Simulation summary

1. an N dangling bond (backed by three Ga) near the interface of SiO2 on the polar faces of GaN, 0.8 Å into the GaN from interface 2, the N face, (000-1), of GaN against SiO2, total charge 0, reaction: N• + H2 → N-H + H: HISS (remark: one path at one site in one model; a higher saddle may be missing; not checked against measurements) forward barrier 0.62 eV, reverse barrier 1.10 eV
2. dangling bond on a Si atom bound to one other Si and two O atoms in the vicinity of the SiO2 interface on (110) Si0.75Ge0.25 pseudomorphic to Si, 1.4 Å into the amorphous SiO2 from interface 1, total charge 0, reaction: Si• + HF → Si-F + H: HSE (remark: one path at one site in one model; not checked against measurements) forward barrier 0.86 eV, reverse barrier 1.80 eV, reaction energy (final less initial state) -0.94 eV
3. O vacancy near the interface of orthorhombic Hf0.5Zr0.5O2(100) on amorphous SiO2, 1.8 Å into the orthorhombic Hf0.5Zr0.5O2 from interface 1, total charge 0, reaction: the O vacancy + H2 → 2 H on its cations: HSE (remark: one path at one site in one model; an end point may not be fully relaxed; more than one step, with one saddle converged; not checked against measurements) forward barrier 0.49 eV
4. a regular O atom near the interface of amorphous Al2O3 on amorphous InGaZnO4, 6.4 Å into the amorphous InGaZnO4 from interface 1, total charge +1, reaction: among the atoms of O-H, a step that breaks In-O, Zn-O and O-H and forms Zn-O and O-H: HSE (remark: one path at one site in one model; a more direct path may be much lower; not checked against measurements) forward barrier 0.69 eV, reverse barrier 0.36 eV
5. near-interface Si dangling bond (back bonds: 2 N, 1 O) in Si2N2O on Si(001), 3.5 Å into the amorphous Si2N2O from interface 1, total charge 0, reaction: Si-H + H′2 → Si-H′ + HH′: HISS (remark: one path at one site in one model; not checked against measurements) forward barrier 2.18 eV, reverse barrier 2.74 eV, reaction energy (final less initial state) -0.56 eV
6. an O vacancy near the interface of amorphous Al2O3 on amorphous InGa3Zn2O8, 5.2 Å into the amorphous Al2O3 from interface 1, total charge +2, reaction: H in the O vacancy + H on a nearby anion → the vacancy + H2: HSE (remark: one path at one site in one model; the H2 is bound to the site; the reactants have a lower arrangement; not checked against measurements) forward barrier 1.14 eV
7. oxygen atom at a regular site near the amorphous SiO2/amorphous InGaZnO4 interface, structural model 2, 3.4 Å into the amorphous InGaZnO4 from interface 2, total charge +1, reaction: O-H → H on another O, sought towards the channel's middle: r²SCAN (remark: one path at one site in one model; not checked against measurements) forward barrier 0.64 eV
8. N vacancy near the interface of Si3N4 on polar GaN surfaces, 3.9 Å into the GaN from interface 1, the Ga face, (0001), of GaN against Si3N4, total charge +1, reaction: the N vacancy + H2 → 2 H on its cations: HISS (remark: one path at one site in one model; not checked against measurements) forward barrier 0.19 eV, reverse barrier 2.44 eV, reaction energy (final less initial state) -2.24 eV
9. O vacancy near the interface of HfO2/SiO2 on the Si(001) substrate, 0.1 Å into the amorphous SiO2 from interface 3, the second interface of SiO2 with HfO2, total charge +1, reaction: H in the O vacancy → the vacancy + H on a nearby anion: r²SCAN (remark: one path at one site in one model; not checked against measurements) forward barrier 2.12 eV, reverse barrier 0.14 eV, reaction energy (final less initial state) 1.98 eV
10. intact Si–Si bond close to the Si4O5N2/Si(001) interface, 1.0 Å into the Si from interface 1, total charge 0, reaction: Si-Si + H2O → Si-OH + H-Si: HISS (remark: one path at one site in one model; not checked against measurements) forward barrier 2.32 eV, reverse barrier 2.07 eV, reaction energy (final less initial state) 0.25 eV
11. O vacancy in the vicinity of the a-In3GaZn2O8/a-Al2O3 interface, 6.6 Å into the amorphous In3GaZn2O8 from interface 2, total charge +2, reaction: H in the O vacancy + H on a nearby anion → the vacancy + H2: HSE (remark: one path at one site in one model; not checked against measurements) forward barrier 1.46 eV, reverse barrier 0.16 eV, reaction energy (final less initial state) 1.29 eV
12. regular Si-Si bond near the Si(001)/SiO2 interface (nitrided SiO2), 1.2 Å into the Si from interface 1, total charge 0, reaction: Si-Si + HF → Si-F + H-Si: RPBE (remark: one path at one site in one model; not checked against measurements) forward barrier 1.49 eV, reverse barrier 1.53 eV, reaction energy (final less initial state) -0.04 eV
13. O vacancy in the vicinity of the a-Al2O3/a-ZrO2 interface, 0.1 Å into the amorphous Al2O3 from interface 1, total charge +1, reaction: H in the O vacancy → the vacancy + H on a nearby anion: r²SCAN (remark: one path at one site in one model; not checked against measurements) forward barrier 2.24 eV, reverse barrier 0.06 eV, reaction energy (final less initial state) 2.18 eV
14. a Si dangling bond (backed by two Si and one Ge) near the interface of HfO2/SiO2 on Si0.75Ge0.25(001) strained to Si, 0.4 Å into the Si0.75Ge0.25 from interface 1, the upper (001) face of Si0.75Ge0.25 against SiO2, total charge 0, reaction: Si-H → bare Si + H on a nearby anion: r²SCAN (remark: one path at one site in one model; the same calculation in HSE06 missed its lab check) forward barrier 2.60 eV, reverse barrier 0.36 eV, reaction energy (final less initial state) 2.24 eV
15. O vacancy in the vicinity of the a-In2O3/a-HfO2 interface, 0.0 Å into the amorphous HfO2 from interface 1, total charge +2, reaction: H in the O vacancy + H on a nearby anion → the vacancy + H2: HSE (remark: one path at one site in one model; the start differs between HSE06 and r2SCAN; not checked against measurements) forward barrier 1.15 eV, reaction energy (final less initial state) 0.97 eV
16. nitrogen vacancy near the Al2O3/GaN(0001) interface, 1.5 Å into the GaN from interface 1, the Ga face, (0001), of GaN against Al2O3, total charge +2, reaction: H in the N vacancy → the vacancy + H on a nearby anion: HSE (remark: one path at one site in one model; more than one step, with one saddle converged; not checked against measurements) forward barrier 1.17 eV, reverse barrier 1.12 eV
17. Si dangling bond with three C back bonds near the interface of SiO2 on 4H-SiC{0001} polar faces, 0.8 Å into the 4H-SiC from interface 1, the Si face, (0001), of 4H-SiC against SiO2, total charge +1, reaction: Si-H + H on an anion → bare Si + H2: r²SCAN (remark: one path at one site in one model; the H2 is bound to the site; the same calculation in HSE06 missed its lab check) forward barrier 0.80 eV, reverse barrier 0.30 eV, reaction energy (final less initial state) 0.50 eV
18. O vacancy in the vicinity of the a-SiO2/a-HfO2 interface, 0.8 Å into the amorphous SiO2 from interface 1, total charge +1, reaction: H in the O vacancy → the vacancy + H on a nearby anion: HISS (remark: one path at one site in one model; not checked against measurements) forward barrier 1.28 eV, reverse barrier 1.93 eV, reaction energy (final less initial state) -0.65 eV
19. O vacancy in the vicinity of the a-In3GaZn2O8/a-HfO2 interface, 0.8 Å into the amorphous HfO2 from interface 1, total charge +2, reaction: H in the O vacancy + H on a nearby anion → the vacancy + H2: HSE (remark: one path at one site in one model; may include a change elsewhere in the stack; the reactants have a lower arrangement; not checked against measurements) forward barrier 0.12 eV, reaction energy (final less initial state) -0.83 eV
20. dangling bond on Si back-bonded to one Ge, one O and one Si near the interface between SiO2 and Si0.5Ge0.5(001) strained to the Si lattice, 0.7 Å into the Si0.5Ge0.5 from interface 2, total charge 0, reaction: Si-H → bare Si + H in a nearby bond: HSE (remark: one path at one site in one model; this method missed its lab check) forward barrier 2.94 eV, reverse barrier 0.76 eV, reaction energy (final less initial state) 2.18 eV
21. O vacancy defect near the interface of an amorphous Al2O3 film with a β-Ga2O3(-201) substrate, 1.1 Å into the amorphous Al2O3 from interface 1, total charge +1, reaction: H in the O vacancy → the vacancy + H on a nearby anion: HSE (remark: one path at one site in one model; not checked against measurements) forward barrier 2.11 eV
22. a regular Zn-O bond near the interface of amorphous Al2O3 on amorphous InGaZn4O7, 0.2 Å into the amorphous Al2O3 from interface 1, total charge 0, reaction: Zn-O + H2O → Zn-OH + H-O: HSE (remark: one path at one site in one model; not checked against measurements) forward barrier 1.45 eV, reverse barrier 1.29 eV, reaction energy (final less initial state) 0.16 eV
23. a regular Al-O bond near the interface of Al2O3 on Ga-terminated GaAs(001), 1.2 Å into the amorphous Al2O3 from interface 1, the upper cation-terminated (001) face of GaAs against Al2O3, total charge 0, reaction: Al-O + H2O → Al-OH + H-O: r²SCAN (remark: one path at one site in one model; not checked against measurements) forward barrier 1.03 eV, reverse barrier 0.09 eV, reaction energy (final less initial state) 0.94 eV
24. threefold-coordinated Si atom with one dangling bond and three Si neighbours, near the interface between HfO2 and Si(001), 0.6 Å into the Si from interface 1, the upper (001) face of Si against HfO2, total charge 0, reaction: among the atoms of Si• + HF, a step that breaks Si-Si, Hf-F and O-H and forms Si-F, Si-H and O-Hf: RPBE (remark: one path at one site in one model; a more direct path may be much lower; an end point may not be fully relaxed; more than one step, with one saddle converged; not checked against measurements) forward barrier 1.35 eV
25. threefold-coordinated Ga atom with one dangling bond and three N neighbours, near the interface between Si3N4 and the polar faces of Al0.25Ga0.75N, 0.6 Å into the Al0.25Ga0.75N from interface 1, the metal face, (0001), of Al0.25Ga0.75N against Si3N4, total charge 0, reaction: Ga-H + H′2 → Ga-H′ + HH′: r2SCAN+rVV10 (remark: one path at one site in one model; the bonds that change differ from those named; not checked against measurements) forward barrier 0.97 eV, reverse barrier 0.97 eV, reaction energy (final less initial state) 0.00 eV
26. O vacancy in the vicinity of the a-InGa3Zn2O8/a-HfO2 interface, 2.5 Å into the amorphous InGa3Zn2O8 from interface 1, total charge 0, reaction: the O vacancy + H2 → 2 H on its cations: r²SCAN (remark: one path at one site in one model; not checked against measurements) forward barrier 1.44 eV, reverse barrier 1.40 eV, reaction energy (final less initial state) 0.05 eV
27. oxygen vacancy near the interface of germanium (001) with HfO2, 0.4 Å into the amorphous HfO2 from interface 1, the upper (001) face of Ge against HfO2, total charge +1, reaction: H in the O vacancy → the vacancy + H on a nearby anion: r²SCAN (remark: one path at one site in one model; may include a change elsewhere in the stack; not checked against measurements) forward barrier 0.68 eV, reverse barrier 1.83 eV, reaction energy (final less initial state) -1.15 eV
28. an O vacancy near the interface of amorphous HfO2 on amorphous InGaZnO4, 2.4 Å into the amorphous InGaZnO4 from interface 1, total charge +1, reaction: H in the O vacancy → the vacancy + H on a nearby anion: HISS (remark: one path at one site in one model; not checked against measurements) forward barrier 1.47 eV
29. As dangling-bond centre with one As, one Ga and one In neighbour near the interface of Al2O3 and As-terminated In0.5Ga0.5As(001), 1.3 Å into the In0.5Ga0.5As from interface 1, the upper As-terminated (001) face of In0.5Ga0.5As against Al2O3, total charge 0, reaction: As• + H2 → As-H + H: r2SCAN+rVV10 (remark: one path at one site in one model; the released atom ends up bonded, not free; the reactants have a lower arrangement; not checked against measurements) forward barrier 0.98 eV
30. single O vacancy near where noncrystalline Al2O3 meets the (11-20) face of ZnO, 1.7 Å into the amorphous Al2O3 from interface 1, total charge +1, reaction: H in the O vacancy → the vacancy + H on a nearby anion: r²SCAN (remark: one path at one site in one model; not checked against measurements) forward barrier 2.21 eV, reverse barrier 0.20 eV, reaction energy (final less initial state) 2.01 eV
31. a regular Ge-Ge bond near the interface of GeO2 on Ge(001), 1.1 Å into the Ge from interface 1, total charge 0, reaction: Ge-Ge + HF → Ge-F + H-Ge: HSE (remark: one path at one site in one model; not checked against measurements) forward barrier 2.67 eV, reverse barrier 1.27 eV, reaction energy (final less initial state) 1.40 eV
32. a Ge dangling bond (backed by three Ge) near the interface of Al2O3 on Ge(001), 0.7 Å into the Ge from interface 1, the upper (001) face of Ge against Al2O3, total charge 0, reaction: Ge• + H2O → Ge-OH + H: r²SCAN (remark: one path at one site in one model; the released atom ends up bonded, not free; the start is hardly a minimum; not checked against measurements) forward barrier 0.01 eV